Calculated properties

Q: What does GFN1-xTB (tight binding) give for ZrSe (P6_3mc, hexagonal)?
A: The energy relative to the P-6m2 structure is 14.03 meV/atom.